First-principles data

formula  space group  theory  maximum polar LO phonon wavenumber [1/cm]
KZr2(AsO4)3  R-3c  r2SCAN  1020
AgMnInTe3  Cm  r²SCAN+rVV10 and PBEsol+U  210
BiTiNbO6  P1  r2SCAN  855
Ag3AsSe4  Pmn21  r²SCAN and r²SCAN+rVV10  282
AgSnO(AsO4)  C2/c  r2SCAN  878
Hg3ZrSe2Cl6  P21/c  r²SCAN and r²SCAN+rVV10  333
RbBi2Br7  P-1  r²SCAN and r²SCAN+rVV10  206
AuVS2  P63/mmc  r²SCAN+U and HSE06  457
KTb2CuS4  Cmcm  r2SCAN  334
Hg2WO4  C2/c  r2SCAN  919
Gd3ScO6  R-3  PBEsol  606
CaTeO3  P21  r2SCAN  805